Computed values

formula	symmetry	case	method	remark	formation energy E_f [eV]
Mg2Cd4S3Se3	P3m1	neutral O interstitial, 36-atom cell, from the pure elements	r2SCAN+D4	-	-0.4
ordered Mg0.25Cd0.25Zn0.5Te	Pm, no. 6	neutral Zn-on-Cd antisite (Zn_Cd), 32-atom cell, from the pure elements	PBEsol	-	-0.1
Al6ZnAg3	P-3m1, no. 164	neutral Al-on-Ag antisite (Al_Ag) (site 2 of 2), 40-atom cell, from the pure elements	PET-OMat-S (machine-learned potential)	-	0.5
epsilon-Ni3N	-	neutral Ni-site vacancy (V_Ni), 24-atom cell, N-rich	PET-OMat-S (machine-learned potential)	-	0.8
Ga2Rh5Ge	Pbam, no. 55	neutral Ge-on-Ga antisite (Ge_Ga), 32-atom cell, from the pure elements	HSE06	doubtful: it includes the strain energy of another functional's geometry	0.2
ordered Mg0.25Zn0.75WO4	P2, no. 3	neutral Zn-on-W antisite (Zn_W) (site 1 of 3), 24-atom cell, from the pure elements	HSE06	doubtful: it includes the strain energy of another functional's geometry	11.8
Co2Hf3Si4	C2/m	neutral Hf vacancy (13-fold site), 27-atom cell, from the pure elements	HSE06	doubtful: it includes the strain energy of another functional's geometry	3.3
SnCuCa	P31m, no. 157	neutral Ca self-interstitial (Ca_i), 27-atom cell, from the pure elements	r2SCAN+SOC	doubtful: it includes the strain energy of another functional's geometry	2.2
Tl9Pd13	P-3m1, no. 164	neutral Tl-site vacancy (V_Tl) (site 2 of 3), 44-atom cell, Tl-rich	HSE06	doubtful: it includes the strain energy of another functional's geometry	2.0
TiSi	Cmcm	neutral O interstitial, 24-atom cell, Ti-rich	BEEF-vdW	doubtful: it includes the strain energy of another functional's geometry	-1.2
Al3Pd2Y	P6/mmm, no. 191	neutral Y-site vacancy (V_Y), 54-atom cell, from the pure elements	r2SCAN	-	4.9
ZrNi5Al4	P4/mmm	neutral Ni vacancy (site 3 of 3), 40-atom cell, from the pure elements	PET-OMat-S (machine-learned potential)	-	1.3
NaSrRhF6	P312	neutral F vacancy, 27-atom cell, from the pure elements	SevenNet-l3i5 (machine-learned potential)	-	4.0
ordered Sn0.3125Ge0.375Si0.3125	P3m1, no. 156	neutral Sn-site vacancy (V_Sn) (next to 3 Ge and 1 Si), 64-atom cell, from the pure elements	r2SCAN	-	2.5
Ga9Ir2Ba	P6/mmm, no. 191	neutral Ba-on-Ir antisite (Ba_Ir), 24-atom cell, from the pure elements	PBEsol	-	9.0
Bi2RhY	P4/nmm, no. 129	neutral Y-site vacancy (V_Y), 32-atom cell, from the pure elements	PBEsol	doubtful	2.9
spinel In2MgSe4	-	neutral Se-site vacancy (V_Se), 28-atom cell, from the pure elements	r2SCAN	-	2.7
AuAlS2	R-3m	neutral Au vacancy, 64-atom cell, from the pure elements	r2SCAN	-	1.3
TaKN2	I-42d, no. 122	neutral Ta-site vacancy (V_Ta), 32-atom cell, from the pure elements	PBEsol	-	13.8
MgCu2-type Mo2Hf	-	neutral interstitial H (H_i), 24-atom cell, Hf-rich	PET-OMat-S (machine-learned potential)	-	-0.1
AuCu2Zn	P4/mmm	neutral Cu-on-Zn antisite, 32-atom cell, from the pure elements	HSE06	doubtful: it includes the strain energy of another functional's geometry	0.3
CaRuFeSi2	I-4m2	neutral Si vacancy, 25-atom cell, from the pure elements	r2SCAN+rVV10	doubtful: it includes the strain energy of another functional's geometry	2.3
Ir6YGe3Si	P-6m2, no. 187	neutral Ir-site vacancy (V_Ir) (12-fold site), 33-atom cell, from the pure elements	optB88-vdW	doubtful: it includes the strain energy of another functional's geometry	0.7
ordered BaMg0.5Zn1.5Al2	P-4m2, no. 115	neutral Zn-site vacancy (V_Zn) (4-fold site), 30-atom cell, from the pure elements	SevenNet-l3i5 (machine-learned potential)	-	1.5
Ta3ZrC4	Pmmm, no. 47	neutral Ta-site vacancy (V_Ta) (site 2 of 2), 32-atom cell, from the pure elements	r2SCAN+SOC	doubtful	4.8
Rh2FeS4	I41/amd, no. 141	neutral Rh-site vacancy (V_Rh), 28-atom cell, from the pure elements	r2SCAN	-	1.7
Ac4CoCl5	C2/m	neutral Cl vacancy (6-fold site), 30-atom cell, from the pure elements	MACE-MPA-0 (machine-learned potential)	-	4.0
ordered ZnS0.375Se0.5Te0.125	Pm, no. 6	neutral Zn-site vacancy (V_Zn) (site 8 of 8), 32-atom cell, from the pure elements	r2SCAN+D4	doubtful	3.2
Ga6Te4SeS	-	neutral Te-site vacancy (V_Te) (site 4 of 4) in a sheet, 60-atom cell, from the pure elements	r2SCAN	-	2.3
SnPd5Y	P4/mmm, no. 123	neutral Y-on-Sn antisite (Y_Sn), 28-atom cell, from the pure elements	HSE06	doubtful: it includes the strain energy of another functional's geometry	0.6
Nb3WMo2	Cmmm	neutral Nb vacancy (next to 6 Mo and 2 Nb), 24-atom cell, from the pure elements	r2SCAN+SOC	doubtful: it includes the strain energy of another functional's geometry	4.2
Zn3PtBa	I4mm, no. 107	neutral Zn-site vacancy (V_Zn) (4-fold site), 25-atom cell, from the pure elements	HSE06	doubtful: it includes the strain energy of another functional's geometry	0.7